Simulation summary

Mg3ZrAu2 [Pmc21]
functional: PBEsol
remark: without LO-TO splitting
maximum zone-center phonon frequency (no LO-TO splitting): 308 1/cm

La4CSe3 [P2/c, No. 13]
functional: PBEsol
remark: without LO-TO splitting
maximum zone-center phonon frequency (no LO-TO splitting): 297 1/cm

CuAuBa2 [R3m, No. 160]
functional: PBEsol
remark: without LO-TO splitting
maximum zone-center phonon frequency (no LO-TO splitting): 148 1/cm

Pd8PtAs2 [C2/m, No. 12]
functional: PBEsol
remark: without LO-TO splitting
maximum zone-center phonon frequency (no LO-TO splitting): 246 1/cm

Ta6Mo5Co [Immm]
functional: EAM (force field)
remark: without LO-TO splitting
maximum zone-center phonon frequency (no LO-TO splitting): 236 1/cm

Ni5Si [Pmmn, No. 59]
functional: PBEsol
remark: without LO-TO splitting
maximum zone-center phonon frequency (no LO-TO splitting): 332 1/cm

NbYSi [I4/mmm, No. 139]
functional: PBEsol
remark: without LO-TO splitting
maximum zone-center phonon frequency (no LO-TO splitting): 300 1/cm

Sr6Pt2Au [P-31m]
functional: PET-MAD-S 1.6 (machine-learned potential)
remark: without LO-TO splitting
maximum zone-center phonon frequency (no LO-TO splitting): 141 1/cm